Computed values

With r2SCANh, we obtain for Fe$_{4}$Sb$_{2}$O$_{9}$ (Pbam, No. 55) a net spin moment of 0.00 Bohr magnetons per atom.

With HSE06, we obtain for InAs$_{3}$O$_{9}$ (Cc, No. 9) a calculated VBM–CBM gap of 4.54 eV.

Calculations on MgFe$_{5}$V$_{6}$O$_{24}$ (P1, No. 1) with r2SCAN+U yield a bulk modulus of 96 GPa.

With HSE06, we obtain for GeMo$_{2}$Te$_{4}$Cl$_{2}$ (P$\bar{3}$m1, No. 164) a calculated direct band gap of 1.36 eV and a calculated band-gap energy (incl. SOC) of 1.13 eV.

With r²SCAN, we obtain for KLiMg11O10F4 (P-3m1) a net spin moment of 0.00 Bohr magnetons per atom.

With HSE06+D3, we obtain for boron monoselenide (P$\bar{3}$m1, No. 164) a calculated direct band gap of 3.91 eV, a calculated band-gap energy (incl. SOC) of 2.47 eV, a ρ of 4.78 g/cm^3 and an energy relative to competing phases of 15 meV/atom.

Calculations on Sr$_{2}$AlSi$_{2}$O$_{6}$N (P$\bar{4}$2$_{1}$m, No. 113) with G0W0@r2SCAN yield a calculated fundamental band gap from G₀W₀ of 6.76 eV.

Calculations on Hf$_{5}$TlPbB$_{8}$ (P3m1, No. 156) with r²SCAN yield an energy relative to competing phases of 51 meV/atom and a DOS at the Fermi level of 0.19 per eV per atom.

With r²SCAN, we obtain for Y$_{3}$Rh$_{4}$ (R$\bar{3}$, No. 148) a ΔE$_{f}$ of -0.75 eV/atom.

With r²SCAN, we obtain for Pd$_{6}$Cu$_{4}$Au$_{6}$B (Im$\bar{3}$m, No. 229) a ρ of 13.73 g/cm^3, an energy relative to competing phases of 2 meV/atom, an atomisation energy per atom of 4.09 eV/atom and a DOS at the Fermi level of 0.34 per eV per atom.

Calculations on Y$_{2}$Bi$_{12}$PtRuO$_{24}$ (P1, No. 1) with HSE06 yield a calculated direct band gap of 1.67 eV and a calculated band-gap energy (incl. SOC) of 1.52 eV.

With r²SCAN, we obtain for TiTa$_{3}$Si$_{2}$ (210) (P2$_{1}$/m, No. 11) a vacuum work function of 4.45 eV.

Calculations on MoCoZn (F$\bar{4}$3m, No. 216) with r²SCAN yield a net spin moment of 0.00 Bohr magnetons per atom.

Calculations on Ba$_{4}$SrGe$_{3}$ (I4/mcm, No. 140) with PBEsol yield a net spin moment of 0.00 Bohr magnetons per atom.

With r²SCAN, we obtain for Y$_{12}$Bi$_{3}$RhSe$_{8}$ (C2/m, No. 12) a net spin moment of 0.00 Bohr magnetons per atom.

With HSE06, we obtain for Zn3GeO2N2 (Pmc21) a calculated VBM–CBM gap of 2.44 eV.

Calculations on Er4Mg3Si2 (P2/m) with r²SCAN yield an atomic volume of 24.1 Å³ per atom.

With GW (G0W0@r2SCAN), we obtain for Mg3V2O8 (Cmce) a calculated VBM–CBM gap of 5.88 eV. Measurements on it find an optical gap of 3.85 eV (fundamental absorption boundary, optical absorption).

With r2SCANh, we obtain for In$_{2}$Ga$_{13}$RhO$_{24}$ (P$\bar{1}$, No. 2) an atomic volume of 10.9 Å³ per atom.

With r²SCAN, we obtain for Bi$_{3}$SbO$_{8}$ (100) (P$\bar{1}$, No. 2) a surface energy per unit area of 0.74 J/m^2.

Calculations on Bi$_{23}$MoAs$_{7}$Te$_{24}$Se (Cm, No. 8) with r2SCAN+rVV10 (remark: the magnetic order is undecided) yield a maximum atomic magnetic moment μ$_{max}$ of 2.10 μ_B, a net magnetization of 0.02 T, an absolute value of the spin polarization at E$_{F}$ of 10 % and an energy of the lowest non-ferromagnetic order relative to the ferromagnetic state of 1 meV per magnetic atom.

With r²SCAN, we obtain for Co$_{21}$PdAl$_{17}$Te$_{2}$ (P3m1, No. 156) a calculated VBM–CBM gap of 0.00 eV.

Calculations on the (103) surface of TbBiCu2O2S2 (P4mm) with r²SCAN (remark: may be polar) yield a surface energy per unit area of 0.71 J/m^2.

With r2SCAN+rVV10, we obtain for MgZrSb$_{2}$ (R$\bar{3}$m, No. 166) a calculated VBM–CBM gap of 0.00 eV.